First-principles data

Formula; System; Functional; Remark; Result
bare monoclinic HfO2(-111); "band of the Hf-O stretch of O bonded to three Hf and Mo (mixed with the Mo-O stretch of O bonded to three Hf and Mo; one mode per cell) at the reacting site after the step MoCl5 → MoCl4* + Cl*, 1.3 nm² cell"; r2SCAN+rVV10; the product may have lower forms; "mean length of the stretching bonds 2.122 Å; Cartesian force constant between the bond's two atoms (along the bond) 6.0 eV/Å²"
OH-terminated α-cristobalite SiO2(101) with 4.9 single Si-OH groups per nm²; "band of the C-O stretch of O bonded to C and Hf (mixed with the rock of CH3 bonded to C; the higher in wavenumber of 2 such; one mode per cell) at the reacting site after the step O-H* + Hf(OiPr)4 → O-Hf(OiPr)3* + iPrOH, lateral cell size 1.6 nm²"; rev-vdW-DF2; the product may have lower forms; mean length of the stretching bonds 1.428 Å
(2×2)-O/Ru(0001), 0.25 ML in hcp hollow sites; "band of the symmetric C-H stretch of CH2 bonded to C and Zn (mixed with the C-H stretch of CH3 bonded to C; one mode per cell) at the reacting site after the step ZnEt2 → ZnEt* + Et*, lateral cell size 1.0 nm²"; r2SCAN+rVV10; the product may have lower forms; "mean length of the stretching bonds 1.095 Å; Cartesian force constant between the bond's two atoms (along the bond) 29.5 eV/Å²"
β-Si3N4(0001) with 6.0 NH2 and 6.0 NH per nm²; "band of the symmetric C-H stretch of CH2 bonded to C and Si (mixed with the symmetric C-H stretch of CH3 bonded to O; one mode per cell) at the reacting site after the step N-H* + Si(nPr)(OMe)3 → N-Si(nPr)(OMe)2* + MeOH, 1.5 nm² cell"; rev-vdW-DF2; the product may have lower forms; mean length of the stretching bonds 1.108 Å
Si(100)-(2×1):H,NH2 (one of each per dimer, NH2 at the same end of every dimer in a row); band of the N-H stretch of NH bonded to Hf and Si (one mode per cell) at the reacting site after the step N-H* + Hf(NEtMe)4 → N-Hf(NEtMe)3* + HNEtMe, lateral cell size 1.2 nm²; PBEsol; the product may have lower forms; mean length of the stretching bonds 1.028 Å
hydroxylated α-Al2O3(0001) (15.3 bridging OH/nm²); "band of the Mo-F stretch of F bonded to Mo (the higher in wavenumber of 2 such; one mode per cell) at the reacting site before the step O-H* + O-MoF5* → (O)2MoF4* + HF (earlier: MoF6 binds at O-H and loses F as HF), lateral cell size 1.4 nm²"; PBEsol; -; mean length of the stretching bonds 1.871 Å
amorphous InGaZnO4 with 6.9 OH/nm²; band of the O-H stretch of hydrogen-bonded OH bonded to Al and In (one mode per cell) at the reacting site after the step O-AlCl2* + H2O → O-AlCl(OH)* + HCl (earlier: AlCl3 monomer binds at O-H and loses Cl as HCl), lateral cell size 1.2 nm²; r2SCAN+rVV10; "one small patch, and a learned potential made the glass; the product may have lower forms"; "mean length of the stretching bonds 0.987 Å; hydrogen-bond length from H to O 1.77 Å"